| crystal | space group | case | functional | remark | result |
|---|---|---|---|---|---|
| elemental silicon | Fd-3m, no. 227 | decohesion at a (111) layer of magnesium atoms substituting for silicon, magnesium sheet concentration 1.95/nm², equivalent to 1 in every 4 primitive planar cells, neutral supercell, split at an interlayer distance of 2.36 Å | HSE06 on r2SCAN geometries | not checked against measurements; may depend on the slab's thickness; less certain, as the guest may lift the face's reconstruction | change in the relaxed work of separation per Mg atom (its segregation energy from the crystal to the new surface, negative if it embrittles) -2.84 eV; relative change in the relaxed work of separation (from the pure crystal's) -29.1 %; relaxed work of separation (both faces together) 2.17 J/m² |
| elemental rhodium | Fm-3m, no. 225 | decohesion at a (111) layer of magnesium atoms substituting for rhodium, magnesium sheet concentration 4.0/nm², equivalent to 1 in every 4 primitive planar cells, neutral supercell, split at an interlayer distance of 2.19 Å | r2SCAN | this method missed its lab check | change in the relaxed work of separation per Mg atom (its segregation energy from the crystal to the new surface, negative if it embrittles) -0.39 eV; relative change in the relaxed work of separation (from the pure crystal's) -5.5 % |
| aluminium | Fm-3m, no. 225 | decohesion at a (111) layer of magnesium atoms substituting for aluminum, magnesium sheet concentration 3.63/nm², equivalent to 1 in every 4 primitive planar cells, neutral supercell, split at an interlayer distance of 2.30 Å | RPBE on rescaled r2SCAN geometries | the same calculation in r2SCAN missed its lab check | change in the relaxed work of separation per Mg atom (its segregation energy from the crystal to the new surface, negative if it embrittles) -0.28 eV; relative change in the relaxed work of separation (from the pure crystal's) -10.5 % |
| aluminium nitride | P6_3mc, no. 186 | decohesion at a (10-10) layer of magnesium atoms substituting for aluminum, wurtzite phase, Mg areal density 1.62 nm⁻², i.e. 1 per 4 in-plane primitive cells, no net charge, cleavage between atomic layers separated by 1.79 Å, mixed Al/N termination on each side | HSE06 on r2SCAN geometries | not checked against measurements; may depend on the slab's thickness | change in the relaxed work of separation per Mg atom (its segregation energy from the crystal to the new surface, negative if it embrittles) -2.03 eV; relative change in the relaxed work of separation (from the pure crystal's) -11.2 %; relaxed work of separation (both faces together) 4.15 J/m² |